Crystal  Space group  Case  Functional  Remark  Result
Mn at the Σ7 (321)[-111] symmetric tilt grain boundary in fcc Cu  -  one solute atom per 0.96 nm²  r²SCAN  only its sign was checked against measurements  Rice-Wang change in the work of separation per solute atom (negative if embrittling) (solute at its most stable site on either fracture surface) 0.20 eV; change in the work of separation per area (solute at its most stable site on either fracture surface) 0.03 J/m²
gas-phase reaction HfCl3(NHiPr) → HfCl3 + NHiPr  -  -  CCSD(T)//PBE0-D3(BJ)  not checked against measurements  bond dissociation enthalpy at 298 K 436.3 kJ/mol
amorphous Al2O3 on amorphous SiO2  -  interstitial H (charge -1; 5.4 Å into the amorphous Al2O3 from the interface; nearest its centre are H at 0.0 Å, Al at 1.6 Å and Al at 1.9 Å) in a stack  PBEsol on HSE06 geometries  atoms' shifts narrowly missed their lab check; one small model of the interface; includes a wider rearrangement of the stack; atoms move off their sites  initial-state O 1s binding-energy shift caused by the defect (one atom 2.8 Å from the defect's centre) -0.36 eV; initial-state O 1s binding-energy shift caused by the defect (one atom 2.9 Å from the defect's centre) -0.33 eV; initial-state O 1s binding-energy shift caused by the defect (one atom 3.0 Å from the defect's centre, the lower in value of 2 sorts there) -0.41 eV; initial-state O 1s binding-energy shift caused by the defect (one atom 3.0 Å from the defect's centre, the higher in value of 2 sorts there) -0.35 eV; initial-state Al 2p binding-energy shift caused by the defect (one atom 3.2 Å from the defect's centre) -1.00 eV; initial-state O 1s binding-energy shift caused by the defect (one atom 3.2 Å from the defect's centre, the lower in value of 2 sorts there) -0.32 eV
β-Si3N4(0001) (6.0 NH2/nm², 6.0 NH/nm²)  -  surface N atom (bonded to 2 H and Si, and to Zn of the adsorbate; donating an H bond to N; level with the adsorbate-free surface's top heavy atom) beside the adsorbed product of the step N-H* + ZnEt2 → N-ZnEt* + C2H6, coverage = 0.67/nm2  r2SCAN ΔSCF on r2SCAN+rVV10 geometries  its lab check passed, but had no case like this; the product may have lower forms  core-level N 1s binding energy (from the vacuum level of the adsorbate-free surface, calibrated to one measured line) 402.53 eV; core-level N 1s binding-energy shift (relative to the substrate's own line) 2.11 eV; initial-state part of the N 1s shift (relative to the substrate's own line) 1.36 eV; final-state (screening) part of the N 1s shift (relative to the substrate's own line) 0.75 eV
Pd2Si  P-62m  antisite disorder, long-range order parameter 0.50, where 1 is ordered and 0 random  GGA-PBEsol  the lattice partly rebuilt itself on relaxing; a cell changed shape, which a film might not allow  shortest distance from Si to the nearest Si 2.34 Å; shortest distance from Si to the nearest Pd 2.26 Å; shortest distance from Pd to the nearest Pd 2.57 Å
a-InGaZnO4 model prepared by cooling at 3 K/ps  -  Ga atom (bonded to 4 O; 3.61 Å from the defect) at an O vacancy (charge 0; the missing O was bonded to 3 In; nearest metals In at 1.9 Å, In at 2.0 Å, In at 2.1 Å, Zn at 2.9 Å and Ga at 3.4 Å)  r²SCAN  such values missed their lab check; a learned potential made the glass  quadrupole coupling C_Q of ⁷¹Ga 12.2 MHz; field-gradient asymmetry η 0.46
bare Si(001)-(2×1) surface with rebonded SB steps  -  reaction H2O(g) → OH* + H* (dissociative adsorption) at the two atoms of the upper terrace's last dimer (bare Si and bare Si), surface supercell of 4.73 nm²  transition-state theory on r2SCAN+rVV10  this method missed its lab check on barriers; the steps were kept buckled, though a level form with spins is lower in some methods  log10 of the rate of crossing the barrier in s⁻¹ (from the gas at 1 Torr, per free site, 800 °C) 4.6; log10 of the rate of crossing the barrier in s⁻¹ (from the gas at 1 Torr, per free site, 1000 °C) 4.3; log10 of the rate constant of crossing the barrier in s⁻¹ (from the adsorbed state, 400 °C) 9.9; log10 of the rate constant of crossing the barrier in s⁻¹ (from the adsorbed state, 600 °C) 10.6; log10 of the rate constant of crossing the barrier in s⁻¹ (from the adsorbed state, 800 °C) 11.0; log10 of the rate constant of crossing the barrier in s⁻¹ (from the adsorbed state, 1000 °C) 11.3
H2O* + Cl* → HCl* + OH* on γ-TiAl(110) (Al termination)  -  -  rev-vdW-DF2  -  O-H distance in the transition state (breaking bond) 1.41 Å; H-Cl distance in the transition state (forming bond) 1.45 Å; magnitude of the transition state's imaginary frequency (rigid slab) 275 cm-1; net Bader charge on the adsorbate in the transition state -0.98 e; zero-point correction to the forward barrier -0.12 eV
the reaction SiHCH3* → CH3* + SiH* on Si-terminated hexagonal MoSi2(10-11)  -  -  rev-vdW-DF2  not checked against measurements  reaction energy (each species adsorbed separately) -0.22 eV
clean (110) surface of molybdenum  -  bis(diethylamino)silane adsorbed on a full inhibitor layer of (dimethylamino)trimethylsilane (bound by SiMe3(NMe2) → SiC5H14N* + ½ H2; 2.0 per nm²), less one molecule per cell,, supercell area of 1.54 nm²  transition-state theory on optB88-vdW//r2SCAN+rVV10  not checked against measurements; with estimated vibrations  Arrhenius activation energy of molecular desorption (250 °C) 3.15 eV; log10 of the rate constant of molecular desorption in s⁻¹ (150 °C) -17.4; log10 of the rate constant of molecular desorption in s⁻¹ (250 °C) -10.1; log10 of the rate constant of molecular desorption in s⁻¹ (350 °C) -5.3
hydroxylated (101) surface of α-cristobalite SiO2 with 4.9 single silanol groups nm⁻²  -  etch step (*O)2SiF2 + HF(g) → (*O)SiF3 + *OH (HF breaking the Si-O back bond, with a neighbouring group of the surface as the proton's relay; once the site has reacted with 1 HF), cell area 1.63 nm²  r2SCAN+rVV10  -  length of the new Si-F bond in the product 1.57 Å; length of the new O-H bond in the product (shorter of two) 0.96 Å; length of the new O-H bond in the product (longer of two) 0.97 Å
the reaction Pt(CH3)* + H* → Pt* + CH4* on Si-terminated PtSi(011) (axes b < a < c)  -  -  rev-vdW-DF2  this method missed its lab check; the saddle is only one stage's, and another may be higher; DFT didn't follow the whole path  activation barrier from the separately adsorbed reactants 0.85 eV
isolated H2S molecule on unsupported graphene with a V6 pore (one hexagon removed) lined by 6 O atoms in place of C  -  -  rev-vdW-DF2 on r2SCAN+rVV10 geometries  r2SCAN+rVV10 missed its lab check on the few such cases measured; partly strain, at r2SCAN+rVV10's lattice constant  energy relative to the free gas (at the transition state for passing through) 1.05 eV; barrier to pass through the sheet from its physisorption well 1.29 eV
rutile TiO2 with 1 Mg for Ti and 1 O vacancy in 8 formula units  -  lowest arrangement found, (110) film clamped to the lattice of IrO2, space group Cm, the ideal rutile cell's axes a ≤ b  GGA-PBEsol  the same calculation in PBEsol on the r2SCAN+rVV10 structure missed its lab check; for one orientation of the dopants; its symmetry isn't settled  optical permittivity along a 6.19; optical permittivity along b 6.19; optical permittivity along c 6.50
In3AlAs4  P-43m, No. 215  Mo substitutional on Al, alloy with an ordered atomic arrangement  HSE  -  distance from the Mo atom to its nearest neighbour, As (charge 0) 2.52 Å; displacement of the Mo atom from the lattice site (charge 0) 0.13 Å
gaseous Cr(iPr-amd)3  -  iPr-amd: N,N'-diisopropylacetamidinato  PBE0-D3(BJ)  -  shortest Cr-N distance (centre to ligand) 2.040 Å; longest Cr-N distance (centre to ligand) 2.077 Å; intrinsic atomic orbital charge on the central Cr 1.34 e; Bader charge on the central Cr 1.78 e
Mg/Ta co-substituted AlN in the layered hexagonal phase, kept flat, with cation-site fractions of 25% and 12.5%, respectively  -  on a wurtzite-phase (0001) template at +1% epitaxial strain, single quasirandom Al30Mg12Ta6N48 supercell  GGA-PBEsol  not checked against measurements  lattice constant a 3.259 Å; lattice constant c 4.411 Å
BaNiSn3  I4mm, No. 107  r2SCAN-relaxed structure  LAK + Boltzmann transport with a constant relaxation time  the same calculation in r2SCAN missed its lab check on Hall coefficients for a constant mean free path  ordinary weak-field Hall coefficient at 295 K (negative if electron-like) (field along a) 3.75 ×10⁻¹⁰ m³/C; ordinary weak-field Hall coefficient at 295 K (negative if electron-like) (field along c) 4.50 ×10⁻¹⁰ m³/C; ordinary weak-field Hall coefficient at 295 K (negative if electron-like) (averaged over directions) 4.00 ×10⁻¹⁰ m³/C
monoclinic P21/c ZrO2 co-doped with Sc (6.25%) and V (6.25%) on the cation sublattice  -  fully relaxed Zr28Sc2V2O64 supercell, one special quasi-random structure  r2SCAN+rVV10  not checked against measurements  mean optical permittivity 5.07
clean TiN(100)  -  reaction Mo(PhEt)2 → C16H19Mo* + H* (by C-H scission, on the surface's metal atoms; Mo(PhEt)2 = bis(ethylbenzene)molybdenum) at a full inhibitor layer of butanethiol (bound by BuSH → C4H9S* + ½ H2; 5.6 per nm²), 1.78 nm² surface unit cell, gas-phase pressure of 10 Pa  transition-state theory on r2SCAN+rVV10  not checked against measurements; a structure isn't fully relaxed; from a constrained structure, not a true saddle; the inhibitors move aside, over an unknown barrier; the reference layer relaxed to a lower form; with estimated vibrations  log10 of the reaction probability per collision (250 °C) -43.6
the gas-phase dissociative ionization e⁻ + RhCp(CO)(PF3) → Rh(CO)(PF3) + Cp⁺ + 2 e⁻  -  -  r2SCAN-D4//ωB97X-D3(BJ)  not checked against measurements  thermochemical threshold energy at 0 K 11.97 eV
Co(iPr-amd)2 adsorbed on Co(0001)  -  iPr-amd: N,N'-diisopropylacetamidinate  detailed balance with unit sticking on rev-vdW-DF2  this method missed its lab check on binding energies  log10 of the desorption rate constant in s⁻¹ (200 °C) -10.8; log10 of the desorption rate constant in s⁻¹ (300 °C) -5.1; log10 of the desorption rate constant in s⁻¹ (400 °C) -1.2
hydroxylated monoclinic HfO2(-111), with 2.3 terminal OH and 2.3 bridging OH per nm²  -  reaction O-H* + SiH2(NEt2)2 → O-SiH2(NEt2)* + HNEt2 (first ligand exchange), 1.31 nm² cell  RPBE//r2SCAN+rVV10  not checked against measurements; the by-product is still bonded; the reference surface relaxed to a lower form  reaction energy (from the separated reactants to the adsorbed products, before desorption) 0.99 eV; desorption energy of the gaseous product -0.57 eV
an isolated pair of neutral Mg and Kr atoms  -  lowest electronic state found, relative to the separate atoms  scalar-relativistic CCSD(T)  not checked against measurements  interaction energy (0.2 Å apart) 8263.6 eV; interaction energy (0.25 Å apart) 5182.9 eV; interaction energy (0.3 Å apart) 3390.0 eV; interaction energy (0.35 Å apart) 2306.9 eV; interaction energy (0.4 Å apart) 1634.2 eV; interaction energy (0.45 Å apart) 1201.3 eV